Computed values

UCuC2 (P4/nmm, no. 129) was studied in hybrid DFT (HSE06) (remark: doubtful), where its volume equals 11.8 Å³ per atom.

Within rev-vdW-DF2, PbH3Br (Cmc21, no. 36) is found to have a hole mass (harmonic mean over directions) of 1.259 m_e.

Within LDA+U, Sr2UMgO6 (Fm-3m) is found to have a calculated band gap of 3.39 eV.

ScTlS2 (R-3m) was studied in DFT (PBEsol), where its calculated smallest direct gap equals 1.436 eV.